Computed values

Formula	Space group	Functional	Result
Si2Te	Cmcm	r2SCAN+D4	mean atomic volume 26.0 A^3/atom
AgSn4Se5	I4/m	r2SCAN+rVV10	ΔH$_{f}$ -0.39 eV per atom
Li2Ca2Sn2Te5	P-3m1	HSE	calculated direct band gap 1.70 eV
CsFrS	P4/nmm	rev-vdW-DF2	ΔH$_{f}$ -1.06 eV per atom